Simulation summary

We ran derived from our DFT code (r2SCAN+U) and from harmonic phonons (PBEsol) on MnSnO3 (manganese metastannate) [R3c] and found that its PBEsol harmonic phonon heat capacity per unit volume at 298 K is 2.86 MJ/(m³·K).
When Li2CuCoO4 [R-3m] is calculated with derived from our DFT code (r2SCAN+U) and from harmonic phonons (PBEsol), the PBEsol harmonic phonon heat capacity per unit volume at 298 K is 3.84 MJ/(m³·K).
We ran derived from our DFT code (r2SCAN) and from harmonic phonons (PBEsol) on Yb2O2(CN2) [P-3m1] and found that its PBEsol harmonic phonon heat capacity per unit volume at 298 K is 2.34 MJ/(m³·K).
We ran derived from VASP (r2SCAN) and from harmonic phonons (PBEsol) on NbBe2B2 [I4/mmm] and found that its PBEsol harmonic phonon heat capacity per unit volume at 298 K is 3.04 MJ/(m³·K).
We ran derived from our DFT code (r2SCAN) and from harmonic phonons (PBEsol) on LiCm2HO3 [Immm] and found that its PBEsol harmonic phonon heat capacity per unit volume at 298 K is 2.71 MJ/(m³·K).
When BaSmCuFeO5 [P4mm] is calculated with derived from VASP (r2SCAN) and from harmonic phonons (PBEsol), the PBEsol harmonic phonon heat capacity per unit volume at 298 K is 2.68 MJ/(m³·K).
When HoTaB4 [P6/mmm] is calculated with derived from VASP (r2SCAN) and from harmonic phonons (PBEsol), the PBEsol harmonic phonon heat capacity per unit volume at 298 K is 2.64 MJ/(m³·K).
When Li2Ti2CO2 [R-3m] is calculated with derived from our DFT code (r2SCAN) and from harmonic phonons (PBEsol), the PBEsol harmonic phonon heat capacity per unit volume at 298 K is 3.22 MJ/(m³·K).